Calculated properties

We ran PET-OMat-S (machine-learned potential) on Hf2NZn in No. 166 (under biaxial strain of +2.4% in the (0001) plane, other dimensions fixed) (remark: without LO-TO splitting) and found that its highest optical phonon frequency at Γ is 487 1/cm.
We ran HSEsol on omega-phase zirconium (remark: without LO-TO splitting) and found that its highest optical phonon frequency at Γ is 168 1/cm.
We ran MACE-MPA-0 (machine-learned potential) on Ni3Ti2 in No. 12 (cell parameters taken from Ti2Au3) (remark: without LO-TO splitting) and found that its highest optical phonon frequency at Γ is 145 1/cm.
When Cu2CdSnS2Te2 in Fmm2 (at 0.5 GPa) is calculated with PET-OMat-S (machine-learned potential) (remark: without LO-TO splitting), the highest optical phonon frequency at Γ is 276 1/cm.
When TiSnPtS6 in R3 (-1.2% biaxial strain in the (0001) plane) is calculated with HSE06+D3(BJ) (remark: without LO-TO splitting), the highest optical phonon frequency at Γ is 364 1/cm.
We ran PET-OMat-S (machine-learned potential) on LaBi4AgS8 in R3m (remark: without LO-TO splitting) and found that its highest optical phonon frequency at Γ is 295 1/cm.
We ran PBEsol on MoSi2-type Ti2Pd in I4/mmm (-2.25% uniaxial strain along [100], other dimensions held) (remark: without LO-TO splitting) and found that its highest optical phonon frequency at Γ is 327 1/cm.
We ran PET-MAD-S 1.6 (machine-learned potential) on Mo3Nb2Ta in No. 123 (remark: without LO-TO splitting) and found that its highest optical phonon frequency at Γ is 222 1/cm.
We ran vdW-DF3-opt2 on Be2Hf in No. 191 (remark: without LO-TO splitting) and found that its highest optical phonon frequency at Γ is 621 1/cm.
When AsBa4BiMg2Sb2 in No. 6 is calculated with HSE06 (remark: without LO-TO splitting), the highest optical phonon frequency at Γ is 264 1/cm.
When KLiTe2Zn in No. 156 is calculated with PBEsol (remark: without LO-TO splitting), the highest optical phonon frequency at Γ is 339 1/cm.
When Ga5InP3Sb3 in No. 156 (under 1 GPa pressure) is calculated with PBEsol (remark: without LO-TO splitting), the highest optical phonon frequency at Γ is 353 1/cm.
When ZnSiSb2 in I-42d (-0.5% biaxial strain in the (100) plane) is calculated with HSE06 (remark: without LO-TO splitting), the highest optical phonon frequency at Γ is 354 1/cm.
We ran r2SCAN on Ge2IrSr in No. 166 (remark: without LO-TO splitting) and found that its highest optical phonon frequency at Γ is 200 1/cm.
We ran PBEsol on N2O3Y4 in No. 12 (remark: without LO-TO splitting) and found that its highest optical phonon frequency at Γ is 678 1/cm.
We ran rVV10 on AuHSe in No. 2 (remark: doubtful: it relaxed to a cell whose proportions differ from the given one's by over 8%; without LO-TO splitting) and found that its highest optical phonon frequency at Γ is 4148 1/cm.
We ran r2SCAN on CSi6Sn3 in No. 44 (+3% (001) biaxial strain) (remark: without LO-TO splitting) and found that its highest optical phonon frequency at Γ is 457 1/cm.
We ran PBEsol on AgGeP in No. 160 (cell parameters taken from AgSiP) (remark: without LO-TO splitting) and found that its highest optical phonon frequency at Γ is 464 1/cm.
When Pb2PtRhTi2 in No. 187 (cell parameters taken from Ti2RhPtAl2) is calculated with r2SCAN (remark: without LO-TO splitting), the highest optical phonon frequency at Γ is 317 1/cm.
When AlLaSn in No. 194 is calculated with SevenNet-0 (machine-learned potential) (remark: without LO-TO splitting), the highest optical phonon frequency at Γ is 291 1/cm.
We ran r2SCAN on CuInPtTi in No. 216 (remark: without LO-TO splitting) and found that its highest optical phonon frequency at Γ is 199 1/cm.
When Li3Tl in No. 225 (+1% (111) biaxial strain) is calculated with HISS (remark: without LO-TO splitting), the highest optical phonon frequency at Γ is 346 1/cm.
We ran r2SCAN+D3(BJ) on ReS3SeW in No. 156 (remark: without LO-TO splitting) and found that its highest optical phonon frequency at Γ is 435 1/cm.
We ran PBEsol on C4HfSi3 in No. 160 (remark: without LO-TO splitting) and found that its highest optical phonon frequency at Γ is 870 1/cm.